We ran HSE on Zr substituting for La in Ba2LaRuO6 (P-1) (1 in 4) (remark: not the ground state) and found that its calculated widest DOS gap near the Fermi level EF is 0.358 eV, its calculated highest occupied to lowest unoccupied eigenvalue gap is 0.292 eV, its total magnetization of the cell is 11 Bohr magnetons and its largest on-site spin moment is 2.166 Bohr magnetons.

We ran PET-OMAD-S (machine-learned potential) on an Ag dopant on an Au site in CuAu I (1 in 16) and found that its energy of substitution is 0.23 eV.

When a Na dopant on a Zr site in cubic perovskite ZrBaO₃ (1 in 8) is calculated with TM (remark: doubtful: the moment doesn't fit the electron count, so bands are partly filled on this k-mesh), the total magnetization of the cell is 2.728 Bohr magnetons and the largest on-site spin moment is 0.311 Bohr magnetons.

When a (001) film of YScSb2 (about 8 Å thick ({110} on the underlying cubic axes), with As for the outermost Sb) is calculated with HSE, the calculated smallest direct gap is 0.946 eV.

When a two-dimensional structure of Mg₂SeI₂ is calculated with HISS, the ionisation energy is 7.16 eV.

We ran HSE12 on a Mn dopant on a Rh site in intermetallic Zr₃Rh₂PdAl₃ (P31m) (1 in 6) and found that its average DOS within approximately ±0.4 eV of the Fermi level is 0.344 states/eV per atom.

When the (001) surface of yttrium tin telluride (Y₂SnTe₄) (C2/m) (6.8 Å film) is calculated with HSE (remark: doubtful: it includes the strain energy of another functional's geometry), the E_surf is 0.97 J/m2.

We ran GGA-PBEsol on a neutral Ge-on-Rh antisite in SrRhGe3 (I4mm) (25-atom cell, from the pure elements) and found that its energy of formation is 1.73 eV.

We ran r2SCAN+D3(BJ) on the (10-10) surface of silver antimonide (AgSb₃) (R-3m) (12.1 Å film) and found that its work function Φ is 4.28 eV.

When the (010) surface of intermetallic La₂NiAu₂ (C2/m) (8.0 Å film) is calculated with TASK, the calculated Eg is 0.00 eV.

When SrV2O6 (C2/c) is calculated with r²SCAN (remark: doubtful), the hole effective mass (harmonic mean over directions) is 4.459 mₑ.

We ran PET-OMat-S (machine-learned potential) on the (001) surface of intermetallic FeCo₄Ni₄ (I4/mmm) (5.2 Å film) and found that its E_surf is 2.52 J/m2.

We ran HSE on the (100) surface of nickel gallium antimonide (Ni₅Ga₂Sb) (I4/mmm) (9.3 Å film) (remark: doubtful: it includes the strain energy of another functional's geometry) and found that its E_surf is 1.47 J/m2.

We ran HSE on the (10-11) surface of lanthanum carbide (LaC₈) (P6/mmm) (6.3 Å film) and found that its work function Φ is 1.78 eV.

We ran r²SCAN on the (110) surface of intermetallic Ag₇Cu₃ (P4/mmm) (6.0 Å film) (remark: doubtful) and found that its average DOS within approximately ±0.2 eV of the Fermi level is 0.246 states/eV per atom.

When intermetallic CaLaPdCu (Pm) is calculated with PET-OMat-S (machine-learned potential), the polycrystalline shear modulus in the Voigt-Reuss-Hill approximation is 18.19 GPa, the VRH Young's modulus is 48.48 GPa, the ν (Hill average) is 0.333, the polycrystalline longitudinal sound velocity is 3.520 km/s, the shear sound speed (polycrystalline) is 1.763 km/s and the Debye characteristic temperature from elastic data is 202.0 K.

We ran r²SCAN on a Sb dopant on a Sn site in lead cadmium tin telluride (PbCdSn₂Te₄) (P-1) (1 in 8) (remark: doubtful: the cells may differ in a second way, such as a distortion that only some of them made, so their differences needn't come from the stated change) and found that its lattice parameter a is 4.475 Å, its length of lattice vector b is 7.834 Å, its c-axis lattice parameter is 7.853 Å, its average distance from the dopant site to its 6 nearest neighbors is 3.167 Å and its change in cell volume per atom is 1.443 %.

We ran r²SCAN on the (110) surface of La2AuP2O (C2/m) (4.0 Å film) and found that its mean NN distance is 2.297 Å, its z_max − z_min of the slab's atomic positions is 3.600 Å and its minimum nearest-neighbour distance is 2.229 Å.

We ran r²SCAN on scandium rhodium boride (Sc₂Rh₆B) (Fm-3m) and found that its average DOS within approximately ±0.2 eV of the Fermi level is 0.602 states/eV per atom.

When the (110) surface of intermetallic CrMnAl₂ (P4mm) (6.1 Å film) is calculated with r2SCAN+rVV10, the average DOS within approximately ±0.2 eV of the Fermi level is 0.324 states/eV per atom.

We ran MS-B86bl on neutral W on the Mo site (site 2 of 2) in tantalum tungsten molybdenum sulfide (TaWMo₂S₈) (Pm) (24-atom cell, from the pure elements) (remark: doubtful: it includes the strain energy of another functional's geometry) and found that its energy of formation is 0.22 eV.

When a P dopant on a Bi site in intermetallic InBi (P4/nmm) (25% P) is calculated with GGA-PBEsol, the lattice parameter a is 4.770 Å, the c-axis lattice parameter is 4.887 Å, the average distance from the dopant site to its 4 nearest neighbors is 2.744 Å and the change in cell volume per atom is -4.752 %.

When magnesium cadmium zinc telluride (MgCd₄Zn₂Te₇) (Imm2) is calculated with r2SCAN+rVV10, the calculated widest DOS gap near the Fermi level EF is 1.400 eV and the calculated highest occupied to lowest unoccupied eigenvalue gap is 1.400 eV.

We ran r²SCAN on cesium rubidium chromium selenide (CsRb₂Cr₃Se₆) (Cm) and found that its bulk modulus B0 is 47 GPa.

When ordered W₀.₅Mo₀.₅Te₂ (Pmn2₁) is calculated with r2SCAN+D3(BJ), the formation energy from the elements is -0.20 eV/atom.

When the (11-20) surface of intermetallic Cu₆Al (R-3m) (5.2 Å film) is calculated with GGA-PBEsol, the work function Φ is 4.38 eV.

We ran DFT-LDA on the (100) surface of yttrium nickel phosphide (YNiP₂) (I-4m2) (9.4 Å film) and found that its work function Φ is 4.15 eV.

When barium copper silicide (Ba₂CuSi₃) (Fmmm) is calculated with r²SCAN, the volume is 25.3 Å³ per atom.

We ran r2SCAN+rVV10 on TiCr2Te5S (Cm) and found that its net magnetic moment μ is 0.60 μB/atom.

We ran rVV10 on Sn₂TeSe₆ (C2/m) and found that its frequency of the lowest Γ-point optical mode (negative values denote imaginary frequencies) is 43.37 cm⁻¹.

We ran HISS+SOC on AlB2-type Ga₂Ba and found that its volume is 28.9 Å³ per atom.

We ran mBJ on a Pb dopant on an Ag site in magnesium silver tin sulfide (MgAg₂SnS₄) (P-42m) (1 in 8) and found that its calculated widest DOS gap near the Fermi level EF is 1.040 eV and its calculated highest occupied to lowest unoccupied eigenvalue gap is 0.000 eV.